First-principles data

Compound; Space group; Case; Functional; Result
LaB6(110) slab; Pm-3m; 8.8 Å film; AM05; calculated band gap 0.00 eV
Cd4SnSiO8; F-43m; -; PBEsol; formation energy -1.51 eV/atom